At the DFT-r2SCAN level, the Ta5WMo6 (001) surface [Immm, no. 71] (film 6.8 angstroms in thickness) shows a work function of 4.68 eV.
According to TPSS, manganese on the chromium site in a sheet of CrI3 (1/8 substitution) has a work function of 5.55 eV.
At the optB86b-vdW level, arsenic on the tin site in a sheet of Ac2SnAt2 (1/7 substitution) (remark: doubtful) shows a work function of 4.10 eV.
According to DFT-PBEsol, the Mg4Rh2Ag3 (10-10) surface [P-3m1, no. 164] (film 3.8 angstroms in thickness) (remark: doubtful) has a work function of 3.64 eV.
At the HSE12s level, the RhPdNiAl (110) surface [F-43m, no. 216] (film 6.3 angstroms in thickness) (remark: doubtful) shows a work function of 4.50 eV.
According to DFT-PBEsol, the Y5PtAu4 (110) surface [P4/mmm, no. 123] (film 7.5 angstroms in thickness) has a work function of 3.32 eV.
According to WC, a (110)-oriented film of LuCd (thickness ~13 Å, Hg replacing the outermost Cd atoms) has a work function of 3.09 eV.
At the DFT-HSE06 level, a (001) film of BaAuGa2 (about 14 Å thick (on the ordered crystal's own axes), with Al for the outermost Ga) shows a work function of 3.57 eV.